Calculated properties

Oxygen on the arsenic sublattice at the Al-core 90° Shockley partial dislocation in AlAs (aluminum arsenide) [F-43m, no. 216] (Burgers vector 1/6⟨112⟩, line along ⟨110⟩, glide plane (111), core structure: glide set, with the double-period reconstruction, one defect per 16.1 Å of line) was studied in HSE06 on r2SCAN geometries (remark: not checked against measurements), where its most stable charge state (at the core, Fermi level at mid-gap) equals 1 e, its most stable charge state (in the bulk, Fermi level at mid-gap) equals 1 e, its transition level above the bulk valence band (+1/0, in the bulk) equals 1.41 eV and its transition level above the bulk valence band (0/-1, in the bulk) equals 1.45 eV.
Within HSE06 on r2SCAN geometries, Rh interstitial in a-Ta₃N₅ (Fermi energy at midgap) (remark: not checked against measurements; a learned potential made the glass) is found to have a most stable charge state of 3 e.
Sodium interstitial at the Te-core 30-degree Shockley partial in CdTe (cadmium telluride) [F-43m, no. 216] (dislocation with b = 1/6⟨112⟩ and u = ⟨110⟩ on the (111) slip plane, lowest-energy core found, one defect per 18.5 Å of dislocation) was studied in HSE06 on r2SCAN geometries (remark: not checked against measurements), where its most stable charge state (at the core, Fermi level 57% of the way up the gap) equals 1 e and its most stable charge state (in the bulk, Fermi level 57% of the way up the gap) equals 1 e.
an extra Mo atom in amorphous Na2Si2O5 (Fermi level at mid-gap) was studied in r2SCAN+rVV10 on r2SCAN geometries (remark: not checked against measurements; a learned potential made the glass; a higher charge may be more stable), where its most stable charge state equals 2 e.